FeBi2HfO6 (space group P21/c), Sn substituting for Bi, 1 in 8 by revPBE0 => net spin magnetic moment per cell 17 Bohr magnetons, largest on-site spin moment 4.206 Bohr magnetons
tetragonal ScSr₂O₃F (space group P4/nmm, tetragonal), (100) face, film 10.1 angstroms in thickness by r2SCAN+D3(BJ)-ATM => electron affinity χ 0.96 eV
orthorhombic ZnTi₃O (space group Cmcm, orthorhombic) by PBEsol+DMFT => max. long-lived d moment (PM state) 0.199 Bohr magnetons, highest instantaneous on-site magnetic moment of the d electrons 1.653 Bohr magnetons
cubic AlRh₂Mn (space group Fm-3m, cubic), substitutional chromium on the manganese site (CrMn), 1 out of 8 by BEEF-vdW => density of electronic states g(E) within roughly 0.4 eV on either side of the Fermi level 0.565 states/eV per atom, DOS spin polarization near EF 75.68 %, net spin magnetic moment per cell 31.53 Bohr magnetons, largest on-site spin moment 3.482 Bohr magnetons
cubic Zn₄Au₈FeMn₃ (space group Pm-3m, cubic) by MS2 => density of electronic states g(E) within roughly 0.4 eV on either side of the Fermi level 0.412 states/eV per atom, DOS spin polarization near EF -31.28 %, largest on-site spin moment 3.858 Bohr magnetons
monoclinic Mo₂TiHfN₄ (space group C2/m, monoclinic), (010) face, film 5.8 angstroms in thickness by HISS (remark: doubtful: it includes the strain energy of another functional's geometry) => surface energy σ 2.08 J m-2
tetragonal Zn₂CdMgO₄ (space group I-4, tetragonal), substitutional nitrogen on the oxygen site (NO), 1 out of 16 by r2SCAN+D3(BJ)-ATM => net spin magnetic moment per cell 1 Bohr magnetons, largest on-site spin moment 0.585 Bohr magnetons
tetragonal SnAu₆In₂Sr₄Ge₇ (space group I-42m, tetragonal) by PET-OMAD-S (machine-learned potential) => transverse acoustic velocity vT in polycrystalline form 1.645 km/s, elastic Debye temperature θD 196.4 K
tetragonal SnSi₁₃ (space group I-4m2, tetragonal), neutral silicon self-interstitial (Siᵢ), 28-atom host supercell, Sn-rich regime by DFT (PBEsol) => formation energy E_f 2.67 eV
hexagonal BiSnPt₂ (space group P-6m2, hexagonal), (11-20) face, film 4.2 angstroms in thickness by r2SCAN-L (remark: doubtful: it includes the strain energy of another functional's geometry) => surface energy σ 0.49 J m-2
tetragonal Al₄RuFeNi₂La₂ (space group P-4m2, tetragonal) by DFT (r2SCAN) (remark: doubtful: it includes the strain energy of another functional's geometry) => energy of mixing ΔE_mix (reference states: LaNiRuAl₂ and LaNiFeAl₂, both in space group P4/nmm) -18.49 meV/atom
Bi2SbTe4 (space group Imma) by MACE-MPA-0 (machine-learned potential) => K0 32 GPa